DFT results

Within MS2, FrBrCl (C2/m) (remark: doubtful: it includes the strain energy of another functional's geometry) is found to have a heat of formation of -1.44 eV atom⁻¹. Within GAM, ZrMnCoGe (F-43m, no. 216) is found to have a heat of formation of -0.20 eV atom⁻¹. Within optPBE-vdW, Rb2AsPS4 (P1, no. 1) is found to have a heat of formation of -0.79 eV atom⁻¹. Within optB88-vdW, Sr2ZnIn3 (Cm) (remark: doubtful: it includes the strain energy of another functional's geometry) is found to have a heat of formation of -0.50 eV atom⁻¹. IrCu (Pm-3m) was studied in r2SCAN meta-GGA, where its heat of formation equals 0.30 eV atom⁻¹. Within OFR2, MgTiPdIn (F-43m, no. 216) is found to have a heat of formation of -0.34 eV atom⁻¹. LiZnSbO4 (I-4) was studied in GGA-PBEsol, where its heat of formation equals -1.49 eV atom⁻¹. SrCa3Mg6Ga2 (R3m) was studied in vdW-DF, where its heat of formation equals -0.25 eV atom⁻¹. Within HSE06 hybrid DFT, Ti5Pd (P4/mmm, no. 123) (remark: doubtful: it includes the strain energy of another functional's geometry) is found to have a heat of formation of -0.20 eV atom⁻¹. LiGeN (P63mc, no. 186) was studied in SevenNet-l3i5 (machine-learned potential), where its heat of formation equals -0.33 eV atom⁻¹. LuRhF6 (R-3, no. 148) was studied in r2SCAN meta-GGA, where its heat of formation equals -3.05 eV atom⁻¹. Within rMS-RPBEl, ordered Mg0.5Cd0.5Se0.5S0.5 (P1, no. 1) is found to have a heat of formation of -0.90 eV atom⁻¹. Within r2SCAN meta-GGA, AcY2Tl3Te6 (C2/m, no. 12) is found to have a heat of formation of -1.29 eV atom⁻¹. ordered SnS0.25Se0.5Te0.25 (P2/m, no. 10) was studied in PET-MAD-S 1.6 (machine-learned potential), where its heat of formation equals -0.36 eV atom⁻¹. Be3Hg2SSe4 (R3m, no. 160) was studied in DFT-LDA (remark: doubtful: it includes the strain energy of another functional's geometry), where its heat of formation equals -0.48 eV atom⁻¹. Within MACE-MPA-0 (machine-learned potential), MgSc2SiO6 (R-3, no. 148) is found to have a heat of formation of -3.20 eV atom⁻¹.